Computed values

monoclinic lithium sulphate (100) (8.1 Å thick film) was studied in DFT-LDA, where its ionization energy equals 7.46 eV.
A phosphorus substitutional on sulfur in a sheet of indium monosulfide (12.5% P doping) was studied in r2SCAN meta-GGA (remark: doubtful), where its ionization energy equals 6.31 eV.
polar orthorhombic hafnium dioxide (100) [Pca21] (5.2 Å thick film) was studied in HSE06@PBE, where its ionization energy equals 8.62 eV.
Within r2SCAN meta-GGA, the (11-20) surface of RbLi2H3 [P-3m1] (10.0 Å film) (remark: doubtful: the cells may differ in a second way, such as a distortion that only some of them made, so their differences needn't come from the stated change) is found to have an ionization energy of 3.01 eV.
Within r2SCAN meta-GGA, ferroelectric lithium tantalate (11-20) (7.8 Å thick film) is found to have an ionization energy of 7.33 eV.
Within HSEsol, a (11-20) film of InGaNAs (about 7 Å thick (on the ordered crystal's own axes), with Sb for the outermost As) is found to have an ionization energy of 4.79 eV.
Within GGA-PBE, the (010) surface of KCdCl3 [Pnma] (4.1 Å film) is found to have an ionization energy of 7.55 eV.
Within revPBE, Si3GeSn2 (100) [Imm2] (6.2 Å thick hydrogen-passivated film) is found to have an ionization energy of 4.56 eV.
Within GGA-PBEsol, indium(I) chloride (001) [Cmcm] (11.3 Å thick film) is found to have an ionization energy of 5.11 eV.
Within PBE+D3(BJ), a sheet of InGaSeTe [R3m] (2 layers) (remark: doubtful) is found to have an ionization energy of 4.80 eV.
The (110) surface of tetragonal SrC2 [I4/mmm] (8.7 Å film) was studied in r2SCAN+D3(BJ), where its ionization energy equals 4.78 eV.
Within r2SCAN+D3(BJ), Sr2PH (11-20) [P3m1] (8.8 Å thick film) is found to have an ionization energy of 3.34 eV.
Sr2KAsI2 (11-20) [P-6m2] (9.0 Å thick film) was studied in HSE06@PBE, where its ionization energy equals 3.54 eV.
Al3P2As (100) [Imm2] (5.9 Å thick film) was studied in PBE+D3(BJ), where its ionization energy equals 5.61 eV.
The (001) surface of HfTiO4 [P2/c] (5.0 Å film) was studied in GGA-PBEsol, where its ionization energy equals 6.06 eV.
A sheet of ordered In0.5Ga0.5Se [P-3m1] (2L) was studied in PBEsol+D3(BJ), where its ionization energy equals 5.51 eV.
ordered GaAs0.2Sb0.8 (010) [Cm] (8.5 Å thick film) was studied in r2SCAN+rVV10, where its ionization energy equals 4.82 eV.
A sheet of Sn2SSe3 [Pm] (1 layer) was studied in HSE06@PBE (remark: doubtful), where its ionization energy equals 6.44 eV.
ordered Mg0.5Zn0.5Se (10-10) [R-3m] (5.5 Å thick film) was studied in r2SCAN meta-GGA, where its ionization energy equals 5.23 eV.
The (11-20) surface of Cd2Zn3S3Se2 [R3m] (8.0 Å film) was studied in GGA-PBEsol, where its ionization energy equals 6.00 eV.
rubidium hexafluoroarsenate (11-20) [R-3] (11.7 Å thick film) was studied in GGA-PBE, where its ionization energy equals 9.36 eV.
Within GGA-PBEsol, M'-yttrium tantalate (010) [P2/c] (5.4 Å thick film) is found to have an ionization energy of 7.69 eV.
A sheet of Sn2GeSe6 was studied in r2SCAN+D3(BJ), where its ionization energy equals 6.12 eV.
BPC2 (110) [P2221] (14.3 Å thick film) was studied in vdW-DF-cx, where its ionization energy equals 5.13 eV.